## copper indium vanadium selenide (CuIn2VSe4) [No. 5], (20-1) face
r2SCAN+rVV10 results
IP: 4.75 eV

## lithium oxide (Li2O) [No. 62], (001) face
r²SCAN results
IP: 3.98 eV

## magnesium zinc oxide (MgZn2O3) [No. 36], (100) face
r²SCAN results
IP: 6.47 eV

## CdZnSn2N4 [Pc], (010) surface
r2SCAN+rVV10 results
IP: 5.15 eV

## Sr2PtO4 [Pbam], (110) surface
r²SCAN results
IP: 1.36 eV

## BaB2O4 [R-3], (01-15) surface
r²SCAN results
IP: 5.53 eV

## barium beryllium telluride (BaBeTe2) [No. 122], (110) face
r2SCAN+rVV10 results
IP: 4.05 eV

## ZnGaAl2SiN5 [P21], (101) surface
r²SCAN results
IP: 5.34 eV

## FLaO [No. 62], (100) face
r²SCAN results
IP: 5.71 eV

## magnesium nickel fluoride (Mg2NiF6) [No. 136], (110) face
r²SCAN results
IP: 7.10 eV

## Ga4SnSe7 [Pc], (010) surface
r2SCAN+rVV10 results
IP: 5.73 eV

## PbSnO3 [R-3], (0001) surface
r²SCAN results
IP: 5.35 eV

## thallium indium chloride (TlInCl2) [No. 198], (100) face
r2SCAN+rVV10 results
IP: 5.10 eV

## WONH [P3m1], (11-20) surface
r2SCAN+rVV10 results
IP: 4.30 eV

## Ba2CdS2F2 [P42/nmc], (112) surface
r²SCAN results
IP: 4.18 eV

## barium tin sulfide (Ba3SnS5) [No. 130], (100) face
r²SCAN results
IP: 4.62 eV

## gallium aluminum oxide (Ga4Al2O9) [No. 12], (100) face
r²SCAN results
IP: 7.14 eV

## Sb2Se2Te [No. 62], (100) face
r2SCAN+rVV10 results
IP: 5.17 eV

## lithium indium gallium oxide (Li3InGa2O6) [No. 12], (131) face
r2SCAN+rVV10 results
IP: 5.90 eV

## Cd2GeO6Ti [No. 14], (201) face
r²SCAN results
IP: 7.13 eV

## scandium tungsten oxide (Sc6WO12) [No. 148], (0001) face
r²SCAN results
IP: 7.06 eV

## O5PSb [No. 15], (110) face
r2SCAN+rVV10 results
IP: 9.34 eV

## gold hafnium oxide (Au4Hf3O8) [No. 166], (11-20) face
r²SCAN results
IP: 5.61 eV

## MgCd4O5 [I4/m], (001) surface
r²SCAN results
IP: 4.94 eV